r²SCAN+rVV10 predicts that the band of the bend of OH bonded to Hf (the higher in wavenumber of 2 such; one mode per cell) at the reacting site after the step Hf-O-H* + SiMe3(NMe2) → Hf-O-SiMe3* + HNMe2 (earlier: HfCl4 binds at O-H and loses Cl as HCl, then H2O replaces the grafted group's Cl with OH, releasing HCl (three times)) on α-cristobalite SiO2(101) with a single-silanol density of 4.9 nm⁻² (A_cell = 1.6 nm²) (remark: the product may have lower forms; less sure, as it couples to atoms that were held) has a share of the named motion in the band of 75 %.

PBEsol on HSE06 geometries gives the Nb–Sn complex (NbHf–SnHf) in monoclinic HfO2 (P2_1/c) (charge -2, spin 1/2, about C1 symmetry, nucleus: Hf with 7 O at 2.06 to 2.26 Å, 3.42 Å from the atom with the most spin) (remark: hardly checked against measurements for such a metal; the isotropic part lacks core polarization) an isotropic ¹⁷⁷Hf hyperfine coupling a of 10.7 MHz and an axial ¹⁷⁷Hf hyperfine coupling b (A∥ = a + 2b) of 0.30 MHz.